Cs single atom on pristine 1T-phase PtS2 monolayer, free-standing, initial adsorption site, periodic layer of 48 atoms per supercell
functional: r2SCAN+rVV10
remark: the spin state depends on the k-mesh
highest occupied molecular orbital (HOMO) energy with respect to the vacuum on the atom's side of the sheet: -3.24 eV
E_LUMO − E_vac (atom side): -2.98 eV

the aqueous oxidation of the Si-H bond of Si(SiH3)3-H (a cluster model of silicon) by H2O2 with HF, 3 further explicit waters, etchant at 1 mol/L, its parts already together, one-step oxidation
functional: LC-ωPBE-D3(BJ)/SMD//B3LYP-D4
remark: this method missed its lab check
Gibbs energy of activation Δ‡G from separate reactants (T = 25 °C, making Si–O and H–O, breaking Si–H and O–O, transferring 4 H): 164.2 kJ/mol

bond cleavage in Ta(NH2)I5* yielding Ta(NH2)I4* + I* on ε-TaN(10-11) terminated by N atoms
functional: RPBE//rev-vdW-DF2
remark: this method puts whole depositions too far uphill
ΔEr (each adsorbed species calculated separately): -3.02 eV

cubic diamond (C), N_C–Al_C complex, charge +1, spin 1/2, about Cs symmetry, nucleus: C with 4 C at 1.52 to 1.55 Å, 2.36 Å from the atom with the most spin, mean of 2 alike, the lower in isotropic coupling's size of 2 such
functional: PBEsol on HSE06 geometries
remark: probably depends on the cell's size
¹³C isotropic hyperfine parameter a_iso: 4.83 MHz
dipolar ¹³C hyperfine coupling constant T (A∥ = a_iso + 2T): 2.61 MHz
net spin within the atom's Voronoi cell: 0.018 electrons

m-HfO2, O_i–Nb_Hf complex, most stable geometry for each charge state
functional: HSE06 hybrid DFT
remark: not checked against measurements
minimum principal component of the elastic dipole tensor, charge state -1, Fermi level at the valence band maximum (positive for expansion): -7.6 eV
elastic dipole P_mid (intermediate eigenvalue, positive for outward expansion of the crystal), charge -1, EF = VBM: -3.1 eV
maximum eigenvalue of the elastic dipole tensor Pij for q = -1 and EF = E_VBM (positive = expansive): 3.5 eV

amorphous In-Ga oxide (In:Ga = 1:2), O atom (of a hydroxyl; neighbours Ga at 1.90 Å (which has 4 O), Ga at 2.15 Å (6 O), In at 2.59 Å (5 O); H at 0.986 Å; 0.99 Å from the defect) at interstitial H (charge +1; as a hydroxyl; nearest metals Ga at 2.3 Å, Ga at 2.7 Å, In at 2.7 Å, Ga at 2.8 Å and Ga at 2.9 Å)
functional: r2SCAN with a full core hole
remark: such values missed their lab check; a learned potential made the glass; includes a lasting rearrangement of the glass
oxygen K-edge absorption threshold shift ΔE relative to the same atom in the absence of the defect: 1.61 eV
defect-induced shift of the same atom's O K-edge absorption centroid: 1.11 eV

GaN, Be_i–Fe_Ga complex, most stable geometry for each charge state
functional: HSE06 hybrid DFT
remark: not checked against measurements
charge-state +2 relaxation volume, Fermi level pinned to the valence band edge: 7.9 Å^3
relaxation volume (charge state +2, electron reservoir at the CBM): 20.1 Å^3
strain derivative of the defect formation energy, dE_f/dε, for biaxial tension in the (001) plane, q = +2, EF at the VBM: -150 meV/%
minimum ∂E_form/∂ε over orientations, uniaxial tension along [100] with lateral relaxation, charge state +2, Fermi level at Ev: -55 meV/%
formation energy change per unit tensile strain under [100] uniaxial stress, highest value over orientations, q = +2, EF at the valence band maximum: -42 meV/%

single Pt atom adsorbed on the Rh(111) surface at a biaxial tensile strain of 1.5%
functional: DFT (PBEsol)
remark: the same calculation in r2SCAN+rVV10 missed its lab check on metal adatoms
adsorption energy relative to the free atom (negative = bound): -5.244 eV